{"formula": "Si(100)-p(2×2) (clean, buckled dimers)", "case": "F atom (bonded to Si of the surface) of reacted SiF4 (split into F3Si (on Si) and F (on Si)), θ = 0.85 nm⁻²", "xc": "r²SCAN+rVV10", "remark": "other products may be lower", "F–Si bond length to the surface [Å]": 1.61, "vertical offset Δz from the highest non-H atom of the pre-adsorption surface [Å]": 1.2}